Simulation summary

amorphous SiO<sub>2</sub> surface bearing 4.1 OH groups per nm², reaction AlH3(NMe3) → AlH3* + NMe3 (AlH3(NMe3) = trihydrido(trimethylamine)aluminium), cell footprint 1.45 nm²; rev-vdW-DF2//r²SCAN+rVV10 (remark: not checked against measurements; one patch of a glass that a learned potential made; the slab has a lower form); adsorbed-product state energy with respect to the isolated reactants: -0.28 eV; reaction energy including product desorption, relative to the separated reactants: 0.24 eV; energy required to desorb the gaseous product: 0.52 eV